Calculations on Mg₃NiS₄ (space group No. 221) (transition: Néel) with r²SCAN+rVV10 fit to orders, mean field yield a mean-field T_N from exchange constants fitted to magnetic orderings of 981 K.
With r²SCAN+U+rVV10 fit to orders, we obtain for Mn4NBr5 (space group I41/a) (transition: Néel) a mean-field T_N from exchange constants fitted to magnetic orderings of 296 K, a Weiss constant from a fit to ordered spin states of -733 K and a width of the magnon spectrum from mapping the energies of magnetic orders onto a spin model of 37 meV.
Calculations on RbMnBr₃ (space group No. 221) (transition: Néel) with r²SCAN fit to orders, mean field yield a mean-field T_N from exchange constants fitted to magnetic orderings of 209 K.